DFT results

crystal; method; remark; result
gallium(II) sulfide (0001) covered by cubic zirconia(111); r²SCAN+rVV10; -; "work of separation 0.461 J m-2; shortest interatomic distance across the interface 3.20 angstrom; interfacial dipole 0.704 eV"
magnesium antimonide (101̄1) covered by CaMg₂Sb₂(0001), fit 2; r²SCAN+rVV10; -; "work of separation 1.01 J m-2; shortest interatomic distance across the interface 2.87 angstrom; interfacial dipole -0.166 eV"
MgPdF₆(011̄2) covered by Ba₂ZnBi₂(010); r²SCAN+rVV10; -; "work of separation 3.05 J m-2; shortest interatomic distance across the interface 2.13 angstrom; interfacial dipole -4.41 eV"
triclinic HZO(001) [baddeleyite (001)] covered by niobium(100); r²SCAN+rVV10; this method failed a lab check: work of separation; work of separation 2.24 J m-2
barium selenide (100) covered by niobium(100); r²SCAN+rVV10; this method failed a lab check: work of separation; work of separation 1.24 J m-2
magnesium(101̄0) covered by δ-NbN(100); r²SCAN+rVV10; -; "work of separation 1.48 J m-2; shortest interatomic distance across the interface 2.08 angstrom; contact potential difference Φ(NbN) − Φ(Mg) -0.365 eV"
bismuth orthosilicate (110) covered by TiRu(110); r²SCAN+rVV10; this method failed a lab check: work of separation; work of separation 2.60 J m-2
calcium zirconate (100) covered by gadolinium tantalate (001); r²SCAN+rVV10; -; "work of separation 1.96 J m-2; shortest interatomic distance across the interface 2.16 angstrom; interfacial dipole 0.876 eV"
cubic gallium nitride (110) covered by gallium antimonide (110); r²SCAN+rVV10; -; "work of separation 1.20 J m-2; shortest interatomic distance across the interface 2.01 angstrom; interfacial dipole 0.173 eV"
lutetium(0001) covered by gold(111); r²SCAN+rVV10; -; "work of separation 3.90 J m-2; shortest interatomic distance across the interface 2.70 angstrom; contact potential difference Φ(Au) − Φ(Lu) 1.65 eV"
AlInAs₂(112) [zincblende (110)] covered by Ba₂ZrS₄(001); r²SCAN+rVV10; -; "work of separation 0.533 J m-2; shortest interatomic distance across the interface 2.25 angstrom; interfacial dipole -1.53 eV"
W(110) on HfO2(−111) (baddeleyite structure); r²SCAN+rVV10; this method failed a lab check: a work of adhesion's change between two substrates; "work of separation 1.93 J m-2; adhesion work (no more than twice the surface energy of the metal) 1.93 J m-2; Young's contact angle 120 degrees"
indium phosphide (110) covered by SrGd₂O₄(001); r²SCAN+rVV10; -; "work of separation 0.841 J m-2; shortest interatomic distance across the interface 2.07 angstrom; interfacial dipole -1.05 eV"
Cr(110) on Ca-ended CaZrO3(010) (orthorhombic perovskite structure); r²SCAN+rVV10; this method failed a lab check: a work of adhesion's change between two substrates; "work of separation 1.33 J m-2; adhesion work (no more than twice the surface energy of the metal) 1.33 J m-2; Young's contact angle 125 degrees"
Fd-3m C(100) on Pm-3m SrTiO3(100); r²SCAN+rVV10; -; "work of separation 2.90 J m-2; shortest interatomic distance across the interface 1.41 angstrom"
cobalt monosilicide (111) covered by 1T'-MoTe₂(001); r²SCAN+rVV10; -; "work of separation 1.80 J m-2; shortest interatomic distance across the interface 2.35 angstrom; contact potential difference Φ(MoTe₂) − Φ(CoSi) -0.0718 eV"
stack of two VOF₃ monolayers; r²SCAN+rVV10; -; "work of separation 0.231 J m-2; ks 37.6 GPa/nm; interlayer distance between facing atomic planes 1.02 angstrom"
Fm-3m LiCl(100) on I4/mmm Ba2ZrS4(001); r²SCAN+rVV10; -; "work of separation 0.403 J m-2; shortest interatomic distance across the interface 2.44 angstrom; interfacial dipole 0.580 eV"
tribarium silicate (001) covered by gadolinium titanate (100); r²SCAN+rVV10; -; "work of separation 1.76 J m-2; shortest interatomic distance across the interface 2.09 angstrom; interfacial dipole 2.42 eV"
strontium dialuminate (110) covered by indium monoselenide (0001) (P6̄m2), fit 2; r²SCAN+rVV10; -; "work of separation 0.401 J m-2; shortest interatomic distance across the interface 2.60 angstrom; interfacial dipole -0.301 eV"
potassium fluoride (100) covered by lead selenide (100); r²SCAN+rVV10; -; "work of separation 0.287 J m-2; shortest interatomic distance across the interface 2.48 angstrom; interfacial dipole 1.31 eV"
aluminum arsenide (110) covered by magnesium phosphide (110); r²SCAN+rVV10; -; "work of separation 0.892 J m-2; shortest interatomic distance across the interface 2.36 angstrom; interfacial dipole -1.05 eV"
yttrium scandate (110) covered by niobium pentoxide (100); r²SCAN+rVV10; -; "work of separation 1.84 J m-2; shortest interatomic distance across the interface 1.98 angstrom; interfacial dipole 2.15 eV"
RbLaS₂(0001) covered by silver(111); r²SCAN+rVV10; this method failed a lab check: work of separation; work of separation 0.255 J m-2